Relaxed structures from a DFT study of the reaction SiHCl3(g) → SiHCl2* + Cl* (dissociative adsorption; SiHCl2 goes to the Ge atom and Cl to the Sn atom) at the two atoms of one dimer (bare Ge and bare Sn) on otherwise H-covered Ge(001)-2×1

They can include metastable forms and reference structures, such as a clean host or a free molecule. Learned potentials proposed many of the starting structures, and made any amorphous part.

A slab (Cl3Ge111H47SiSn), relaxed in r2SCAN+rVV10 with the first 64 atoms held:
163
Lattice="16.001 0 0 0 16.001 0 0 0 27.5" pbc="T T F"
H 2 0.829 6
H 6 0.829 6
H 10.001 0.829 6
H 14.001 0.829 6
H 2 3.171 6
H 6 3.171 6
H 10.001 3.171 6
H 14.001 3.171 6
H 2 4.829 6
H 6 4.829 6
H 10.001 4.829 6
H 14.001 4.829 6
H 2 7.171 6
H 6 7.171 6
H 10.001 7.171 6
H 14.001 7.171 6
H 2 8.83 6
H 6 8.83 6
H 10.001 8.83 6
H 14.001 8.83 6
H 2 11.172 6
H 6 11.172 6
H 10.001 11.172 6
H 14.001 11.172 6
H 2 12.83 6
H 6 12.83 6
H 10.001 12.83 6
H 14.001 12.83 6
H 2 15.172 6
H 6 15.172 6
H 10.001 15.172 6
H 14.001 15.172 6
Ge 2 2 7
Ge 6 2 7
Ge 10.001 2 7
Ge 14.001 2 7
Ge 2 6 7
Ge 6 6 7
Ge 10.001 6 7
Ge 14.001 6 7
Ge 2 10.001 7
Ge 6 10.001 7
Ge 10.001 10.001 7
Ge 14.001 10.001 7
Ge 2 14.001 7
Ge 6 14.001 7
Ge 10.001 14.001 7
Ge 14.001 14.001 7
Ge 0 2 8.414
Ge 4 2 8.414
Ge 8.001 2 8.414
Ge 12.001 2 8.414
Ge 0 6 8.414
Ge 4 6 8.414
Ge 8.001 6 8.414
Ge 12.001 6 8.414
Ge 0 10.001 8.414
Ge 4 10.001 8.414
Ge 8.001 10.001 8.414
Ge 12.001 10.001 8.414
Ge 0 14.001 8.414
Ge 4 14.001 8.414
Ge 8.001 14.001 8.414
Ge 12.001 14.001 8.414
Ge 4.033 0 9.823
Ge 7.967 0 9.821
Ge 12.035 0 9.82
Ge 15.973 0 9.819
Ge 4.028 3.999 9.82
Ge 7.97 4.003 9.827
Ge 12.027 4.002 9.825
Ge 15.968 3.999 9.818
Ge 4.029 8 9.822
Ge 7.975 8.001 9.826
Ge 12.041 8 9.823
Ge 15.966 8.001 9.823
Ge 4.028 12.002 9.82
Ge 7.97 11.998 9.828
Ge 12.027 11.998 9.826
Ge 15.968 12.003 9.818
Ge 2.001 0 11.149
Ge 10 0 11.14
Ge 1.998 3.999 11.146
Ge 1.999 8.001 11.149
Ge 1.998 12.002 11.146
Ge 9.996 4.008 11.166
Ge 10.009 8 11.152
Ge 9.996 11.992 11.167
Ge 6.001 0 11.323
Ge 14.007 0 11.312
Ge 5.996 3.996 11.319
Ge 14.002 3.998 11.312
Ge 6.001 8 11.317
Ge 14.006 8 11.328
Ge 5.995 12.006 11.318
Ge 14.002 12.003 11.312
Ge 1.999 2 12.511
Ge 10.004 1.994 12.509
Ge 1.999 5.998 12.509
Ge 10.048 6.021 12.545
Ge 1.998 10.004 12.509
Ge 10.048 9.979 12.546
Ge 1.999 14.001 12.511
Ge 10.004 14.007 12.509
Ge 6.001 2 12.787
Ge 14.003 1.996 12.771
Ge 5.98 6.001 12.776
Ge 13.986 5.986 12.775
Ge 5.98 10.001 12.775
Ge 13.987 10.015 12.775
Ge 6.001 14.001 12.787
Ge 14.003 14.004 12.771
Ge 0.103 5.992 14.05
Ge 0.103 10.009 14.05
Ge 0.115 2 14.067
Ge 3.88 2 14.073
Ge 8.124 1.998 14.071
Ge 11.89 1.988 14.061
Ge 3.87 6.002 14.083
Ge 8.093 5.967 14.078
Ge 11.92 6.06 14.131
Ge 11.921 9.942 14.131
Ge 3.87 10 14.083
Ge 8.091 10.035 14.079
Ge 0.115 14.002 14.068
Ge 3.88 14.001 14.073
Ge 8.124 14.004 14.071
Ge 11.89 14.013 14.061
Ge 9.021 8 15.055
Ge 0.748 0 15.329
Ge 3.244 0 15.333
Ge 8.763 0 15.336
Ge 11.259 0 15.328
Ge 0.742 4.003 15.326
Ge 3.237 3.996 15.335
Ge 8.806 3.985 15.332
Ge 11.301 4.001 15.298
Ge 0.711 8.001 15.301
Ge 3.197 8.001 15.326
Ge 0.742 11.998 15.326
Ge 3.238 12.004 15.335
Ge 8.805 12.017 15.333
Ge 11.301 12.001 15.299
Sn 11.6 8.001 15.983
H 0.184 8 16.747
H 0.213 -0.001 16.772
H 3.779 0.001 16.776
H 8.226 0 16.779
H 11.796 0.001 16.769
H 0.205 4.004 16.768
H 3.769 3.993 16.78
H 8.257 3.999 16.77
H 11.798 3.968 16.756
H 3.66 8.004 16.787
H 0.206 11.996 16.768
H 3.77 12.008 16.78
H 8.256 12.001 16.77
H 11.798 12.036 16.756
H 8.249 7.991 17.052
Cl 5.996 6.312 17.587
Cl 6.005 9.662 17.638
Si 7.076 7.978 17.975
Cl 7.774 7.948 19.871

A slab (Cl3Ge111H47SiSn), relaxed in r2SCAN+rVV10 with the first 64 atoms held:
163
Lattice="16.001 0 0 0 16.001 0 0 0 27.5" pbc="T T F"
H 2 0.829 6
H 6 0.829 6
H 10.001 0.829 6
H 14.001 0.829 6
H 2 3.171 6
H 6 3.171 6
H 10.001 3.171 6
H 14.001 3.171 6
H 2 4.829 6
H 6 4.829 6
H 10.001 4.829 6
H 14.001 4.829 6
H 2 7.171 6
H 6 7.171 6
H 10.001 7.171 6
H 14.001 7.171 6
H 2 8.83 6
H 6 8.83 6
H 10.001 8.83 6
H 14.001 8.83 6
H 2 11.172 6
H 6 11.172 6
H 10.001 11.172 6
H 14.001 11.172 6
H 2 12.83 6
H 6 12.83 6
H 10.001 12.83 6
H 14.001 12.83 6
H 2 15.172 6
H 6 15.172 6
H 10.001 15.172 6
H 14.001 15.172 6
Ge 2 2 7
Ge 6 2 7
Ge 10.001 2 7
Ge 14.001 2 7
Ge 2 6 7
Ge 6 6 7
Ge 10.001 6 7
Ge 14.001 6 7
Ge 2 10.001 7
Ge 6 10.001 7
Ge 10.001 10.001 7
Ge 14.001 10.001 7
Ge 2 14.001 7
Ge 6 14.001 7
Ge 10.001 14.001 7
Ge 14.001 14.001 7
Ge 0 2 8.414
Ge 4 2 8.414
Ge 8.001 2 8.414
Ge 12.001 2 8.414
Ge 0 6 8.414
Ge 4 6 8.414
Ge 8.001 6 8.414
Ge 12.001 6 8.414
Ge 0 10.001 8.414
Ge 4 10.001 8.414
Ge 8.001 10.001 8.414
Ge 12.001 10.001 8.414
Ge 0 14.001 8.414
Ge 4 14.001 8.414
Ge 8.001 14.001 8.414
Ge 12.001 14.001 8.414
Ge 4.03 0.001 9.822
Ge 7.968 0 9.819
Ge 12.037 0.001 9.819
Ge 15.971 0 9.82
Ge 4.027 3.999 9.818
Ge 7.973 4.002 9.825
Ge 12.034 4.001 9.823
Ge 15.968 4 9.822
Ge 4.027 8.001 9.82
Ge 7.976 8.001 9.824
Ge 12.043 8.003 9.824
Ge 15.963 8.001 9.825
Ge 4.025 12.002 9.819
Ge 7.971 11.998 9.827
Ge 12.024 11.995 9.831
Ge 15.963 12.001 9.822
Ge 2 0.001 11.149
Ge 10.002 0.001 11.136
Ge 1.999 4.001 11.148
Ge 1.998 8.001 11.148
Ge 1.995 12.003 11.147
Ge 10.005 4.001 11.157
Ge 10.01 8 11.15
Ge 9.992 11.983 11.175
Ge 5.999 0.003 11.317
Ge 14.007 0 11.317
Ge 5.996 3.993 11.31
Ge 14.003 4.003 11.321
Ge 6 8.002 11.309
Ge 14.004 8.001 11.337
Ge 5.994 12.01 11.312
Ge 13.998 11.997 11.324
Ge 2 2.002 12.512
Ge 10.004 1.994 12.508
Ge 2.003 6.001 12.512
Ge 10.062 6.012 12.524
Ge 1.994 10.003 12.509
Ge 1.999 14.001 12.512
Ge 10.007 14.008 12.502
Ge 10.042 9.967 12.562
Ge 6.001 2.001 12.782
Ge 14.002 1.998 12.777
Ge 5.984 5.999 12.759
Ge 13.987 5.992 12.793
Ge 5.979 10.004 12.763
Ge 13.98 10.009 12.798
Ge 5.997 14.006 12.778
Ge 14.001 14.003 12.777
Ge 8.106 5.969 14.026
Ge 0.117 2.003 14.071
Ge 3.883 2.002 14.07
Ge 8.121 2.004 14.067
Ge 11.886 1.991 14.064
Ge 0.114 5.999 14.062
Ge 3.884 6 14.077
Ge 11.908 6.065 14.142
Ge 0.109 10.005 14.064
Ge 3.875 10.005 14.071
Ge 8.072 10.033 14.09
Ge 0.116 14.002 14.071
Ge 3.882 14.004 14.071
Ge 8.121 14.016 14.05
Ge 11.885 14.012 14.065
Ge 11.904 9.935 14.161
Ge 8.983 7.99 15.064
Ge 0.752 0.002 15.331
Ge 3.247 0.003 15.332
Ge 8.756 0.004 15.329
Ge 11.251 0.002 15.329
Ge 0.753 4.005 15.331
Ge 3.249 3.999 15.335
Ge 8.791 4.001 15.318
Ge 11.286 4.003 15.302
Ge 0.741 8.002 15.321
Ge 3.235 8.003 15.327
Ge 0.749 12 15.331
Ge 3.245 12.005 15.333
Ge 8.784 12.035 15.318
Ge 11.28 12.005 15.309
Sn 11.556 7.991 16.019
H 8.222 4.035 16.748
H 8.212 12.061 16.744
H 0.219 0.001 16.775
H 3.785 0.002 16.774
H 11.784 0 16.772
H 0.219 4.004 16.774
H 3.788 4.002 16.776
H 11.778 3.967 16.761
H 0.215 8 16.767
H 3.751 8.013 16.777
H 0.218 11.999 16.775
H 3.786 11.998 16.776
H 11.765 12.047 16.77
H 8.213 15.995 16.769
H 6.168 10.059 16.856
Cl 6.832 7.293 17.317
Si 6.567 9.211 17.987
Cl 8.333 9.837 18.76
Cl 5.133 9.228 19.416

A slab (Cl3Ge111H47SiSn), relaxed in r2SCAN+rVV10 with the first 64 atoms held:
163
Lattice="16.001 0 0 0 16.001 0 0 0 27.5" pbc="T T F"
H 2 0.829 6
H 6 0.829 6
H 10.001 0.829 6
H 14.001 0.829 6
H 2 3.171 6
H 6 3.171 6
H 10.001 3.171 6
H 14.001 3.171 6
H 2 4.829 6
H 6 4.829 6
H 10.001 4.829 6
H 14.001 4.829 6
H 2 7.171 6
H 6 7.171 6
H 10.001 7.171 6
H 14.001 7.171 6
H 2 8.83 6
H 6 8.83 6
H 10.001 8.83 6
H 14.001 8.83 6
H 2 11.172 6
H 6 11.172 6
H 10.001 11.172 6
H 14.001 11.172 6
H 2 12.83 6
H 6 12.83 6
H 10.001 12.83 6
H 14.001 12.83 6
H 2 15.172 6
H 6 15.172 6
H 10.001 15.172 6
H 14.001 15.172 6
Ge 2 2 7
Ge 6 2 7
Ge 10.001 2 7
Ge 14.001 2 7
Ge 2 6 7
Ge 6 6 7
Ge 10.001 6 7
Ge 14.001 6 7
Ge 2 10.001 7
Ge 6 10.001 7
Ge 10.001 10.001 7
Ge 14.001 10.001 7
Ge 2 14.001 7
Ge 6 14.001 7
Ge 10.001 14.001 7
Ge 14.001 14.001 7
Ge 0 2 8.414
Ge 4 2 8.414
Ge 8.001 2 8.414
Ge 12.001 2 8.414
Ge 0 6 8.414
Ge 4 6 8.414
Ge 8.001 6 8.414
Ge 12.001 6 8.414
Ge 0 10.001 8.414
Ge 4 10.001 8.414
Ge 8.001 10.001 8.414
Ge 12.001 10.001 8.414
Ge 0 14.001 8.414
Ge 4 14.001 8.414
Ge 8.001 14.001 8.414
Ge 12.001 14.001 8.414
Ge 4.031 0 9.822
Ge 7.968 0 9.82
Ge 12.036 0 9.821
Ge 15.971 0 9.82
Ge 4.026 3.999 9.819
Ge 7.972 4.003 9.826
Ge 12.028 4.004 9.829
Ge 15.966 3.999 9.821
Ge 4.027 8 9.82
Ge 7.976 8 9.823
Ge 12.044 8 9.824
Ge 15.965 8.001 9.824
Ge 4.026 12.002 9.819
Ge 7.973 11.999 9.825
Ge 12.032 11.998 9.826
Ge 15.968 12.001 9.821
Ge 2 -0.001 11.149
Ge 10.001 0.002 11.14
Ge 1.997 3.999 11.147
Ge 1.998 8 11.148
Ge 10.011 8.002 11.15
Ge 1.998 12.001 11.148
Ge 9.996 4.011 11.169
Ge 10.002 11.996 11.162
Ge 6 0.001 11.318
Ge 14.006 -0.001 11.318
Ge 5.995 3.99 11.311
Ge 14.002 4.002 11.321
Ge 6.001 8 11.308
Ge 14.006 8 11.336
Ge 5.996 12.009 11.31
Ge 14.003 11.998 11.322
Ge 1.998 1.999 12.512
Ge 10.002 1.996 12.51
Ge 1.997 5.999 12.509
Ge 10.045 6.027 12.549
Ge 2 10.001 12.511
Ge 10.053 9.984 12.536
Ge 1.999 14 12.512
Ge 10.005 14.007 12.508
Ge 5.999 1.999 12.784
Ge 14.002 1.997 12.777
Ge 5.98 5.996 12.76
Ge 13.989 5.991 12.792
Ge 5.981 10.003 12.758
Ge 13.989 10.009 12.794
Ge 5.997 14.002 12.78
Ge 14.002 14.001 12.779
Ge 8.095 10.031 14.046
Ge 0.117 2 14.072
Ge 3.881 1.998 14.071
Ge 8.12 1.996 14.069
Ge 11.886 1.988 14.065
Ge 0.114 5.999 14.066
Ge 3.877 5.996 14.07
Ge 8.081 5.961 14.071
Ge 11.911 6.057 14.141
Ge 11.909 9.937 14.142
Ge 0.116 10.001 14.066
Ge 3.881 10.001 14.073
Ge 0.117 13.999 14.073
Ge 3.881 14.001 14.071
Ge 8.118 14.007 14.061
Ge 11.886 14.011 14.068
Ge 8.979 7.998 15.068
Ge 0.752 -0.001 15.332
Ge 3.247 -0.001 15.333
Ge 11.252 0 15.332
Ge 0.751 4.002 15.331
Ge 3.247 3.997 15.333
Ge 8.791 3.984 15.333
Ge 11.287 3.998 15.306
Ge 0.75 8 15.327
Ge 3.248 7.998 15.329
Ge 0.754 11.998 15.332
Ge 3.25 12.002 15.335
Ge 8.784 12.012 15.314
Ge 11.282 11.998 15.305
Ge 8.756 15.999 15.335
Sn 11.575 7.993 15.996
H 8.207 11.995 16.745
H 0.219 -0.001 16.775
H 3.785 0 16.774
H 11.785 0.001 16.775
H 0.218 4 16.774
H 3.787 4.002 16.773
H 8.231 4.002 16.766
H 11.784 3.966 16.764
H 0.221 7.999 16.772
H 3.784 7.994 16.772
H 0.221 11.998 16.776
H 3.791 12 16.775
H 11.767 12.029 16.768
H 8.215 15.995 16.775
Cl 7.274 8.284 17.505
H 9.572 9.989 17.849
Si 8.594 9.314 18.706
Cl 7.541 10.664 19.786
Cl 9.511 7.992 19.929
